DFT results

α-quartz SiO2 (P3221), Ga on Si's site next to N on O's site, charge +1, spin 1/2, about C1 symmetry, nucleus: O with 1 Si at 1.60 Å and 1 Ga at 1.77 Å, 2.67 Å from the atom with the most spin by HSE06 => principal ¹⁷O hyperfine value (smallest in size) -4.71 MHz, principal ¹⁷O hyperfine value (middle in size) -5.22 MHz, principal ¹⁷O hyperfine value (largest in size) -10.5 MHz, core-polarization part of the isotropic ¹⁷O hyperfine coupling 1.15 MHz
monoclinic HfO2 (P21/c), Fe on Hf's site, charge +2, spin 3, about C1 symmetry, nucleus: O with 1 Fe at 1.95 Å and 3 Hf at 2.24 to 2.64 Å, 1.95 Å from the atom with the most spin by HSE06 (remark: a lower, rearranged state exists) => principal ¹⁷O hyperfine value (smallest in size) -1.62 MHz, principal ¹⁷O hyperfine value (middle in size) -5.65 MHz, principal ¹⁷O hyperfine value (largest in size) -13.2 MHz, core-polarization part of the isotropic ¹⁷O hyperfine coupling 3.19 MHz
alpha-Al2O3 (R-3c), P_Al, charge +1, spin 1/2, about C3 symmetry, nucleus: O with 4 Al at 1.85 to 2.00 Å, 4.15 Å from the atom with the most spin, mean of 3 alike by HSE06 (remark: this charge is never the stable one) => principal ¹⁷O hyperfine value (smallest in size) -3.32 MHz, principal ¹⁷O hyperfine value (middle in size) -3.33 MHz, principal ¹⁷O hyperfine value (largest in size) -5.05 MHz, core-polarization part of the isotropic ¹⁷O hyperfine coupling 0.33 MHz